Within PBEsol+D3(BJ), BiCu2LaO2Te2 (#35) (remark: doubtful: it includes the strain energy of another functional's geometry) is found to have a formation energy of -1.25 eV per atom.

Cr4Ta3 (#139) (fixed Ta3Nb4 cell) was studied in MVS, where its net magnetic moment equals 1.10 μB per atom.

Within r2SCAN, Zn7Ni (#225) ((111) biaxial strain, ε = -2.4%) is found to have a density of states within about 0.2 eV of the Fermi level of 0.254 states/eV per atom, an energy relative to the unstrained cell of 12.10 meV/atom and a mean in-plane stress, positive in tension of -5.914 GPa.

Within HSE06+D3, C4F6 (#166) ((0001) biaxial strain, ε = +2%) is found to have a strain normal to the (0001) plane of -0.056 %.

Within PBEsol, Cu (#225) is found to have a density of states within about 0.2 eV of the Fermi level of 0.299 states/eV per atom and a mean Fermi velocity of 10.91 10⁵ m/s.

Co2ScC (#180) (+2.4% [1-100] uniaxial strain) was studied in r2SCAN, where its volume equals 11.4 Å³ per atom.

Within PET-OMat-S (machine-learned potential), Hg2Ga2S3Te (Pm) is found to have a volume of 27.1 Å³ per atom.

Within PET-OMat-S+D3(BJ) (machine-learned potential), AsOFCl2 (#14) (under 4 GPa) is found to have a volume of 18.5 Å³ per atom.